Calculated properties

## α-V2O5 (Pmmn), +2.25% shear strain between [010] and [100]
r²SCAN results
average distance from each atom to its closest neighbor: 1.685 Å
longest center-to-vertex distance in the V coordination polyhedron: 2.028 Å

## Al1 As3 Ga2 (P-3m1, #164), at the lattice parameters of In2AlAs3
r²SCAN results
average distance from each atom to its closest neighbor: 2.744 Å
⟨d_NN⟩ (Ga site, 6-fold coordination): 2.799 Å

## Ca1 Cr1 F6 (R-3m, #166), at the lattice parameters of SrCrF6
r²SCAN results
average distance from each atom to its closest neighbor: 1.932 Å
⟨d_NN⟩ (Ca site, 12-fold coordination): 2.689 Å

## Y3SiC (Pm-3m), on the lattice of Sc3SiC
PBEsol results
average distance from each atom to its closest neighbor: 2.374 Å
⟨d_NN⟩ (Y site, 2-fold coordination): 2.192 Å

## In2Bi2S5 (P-3m1), on the lattice of In2Bi2Se5
r2SCAN+D3(BJ) results
average distance from each atom to its closest neighbor: 2.798 Å
average distance from the S site to the atoms in its nearest-neighbour shell: 2.871 Å

## MgZnHg2S4 (I-42m), on the lattice of MgCdHg2S4
HSE06 results
average distance from each atom to its closest neighbor: 2.474 Å
⟨d_NN⟩ (Zn site, 4-fold coordination): 2.414 Å

## Cs1 H1 O1 (Cmc2_1, #36), at the lattice parameters of RbHO
r²SCAN results
average distance from each atom to its closest neighbor: 1.591 Å
⟨d_NN⟩ (Cs site, 11-fold coordination): 2.974 Å

## ordered Pd3AuMg1.5Cd0.5 (I4mm, #107), at the lattice parameters of Pd6Au2Zn3Cd
r²SCAN results
average distance from each atom to its closest neighbor: 2.683 Å
⟨d_NN⟩ (Mg site, 12-fold coordination): 2.768 Å

## CuTl2PS2 (I-4m2), on the lattice of CuIn2PS2
r²SCAN results
average distance from each atom to its closest neighbor: 2.413 Å
⟨d_NN⟩ (Tl site, 4-fold coordination): 2.548 Å

## Br2 Cd1 I2 Pb1 (C2/m, #12), +2.25% [010]/[001] shear strain
HSE06+D3 results
average distance from each atom to its closest neighbor: 2.921 Å
minimum distance from I to its nearest neighbors: 2.986 Å
longest center-to-vertex distance in the I coordination polyhedron: 3.234 Å

## As1 In1 O4 (Cmcm, #63), at the lattice parameters of InVO4
r²SCAN results
average distance from each atom to its closest neighbor: 1.760 Å
⟨d_NN⟩ (As site, 4-fold coordination): 1.700 Å

## Ba2Pd2SiGe5 (Amm2), +2.4% shear strain between [010] and [100]
PBEsol results
average distance from each atom to its closest neighbor: 2.673 Å
minimum distance from Pd to its nearest neighbors: 2.464 Å
longest center-to-vertex distance in the Pd coordination polyhedron: 2.554 Å

## Ir1 Mn1 Rh1 Sn1 (Pmmm, #47), at the lattice parameters of MnCoIrSn
PBEsol results
average distance from each atom to its closest neighbor: 2.651 Å
⟨d_NN⟩ (Rh site, 12-fold coordination): 2.728 Å

## Mn2 P2 Sr1 (P-3m1, #164), at the lattice parameters of CaMn2P2
PBEsol results
average distance from each atom to its closest neighbor: 2.322 Å
⟨d_NN⟩ (Sr site, 6-fold coordination): 2.897 Å

## A15 V3Ge (Pm-3n, #223), +3.6% [001]/[110] shear strain
r²SCAN results
average distance from each atom to its closest neighbor: 2.437 Å
minimum distance from V to its nearest neighbors: 2.366 Å
longest center-to-vertex distance in the V coordination polyhedron: 2.994 Å

## ordered Ba0.75Sr0.25O (Pm-3m, #221), +4.5% [110]/[001] shear strain
r²SCAN results
average distance from each atom to its closest neighbor: 2.731 Å
minimum distance from Sr to its nearest neighbors: 2.731 Å
longest center-to-vertex distance in the Sr coordination polyhedron: 2.732 Å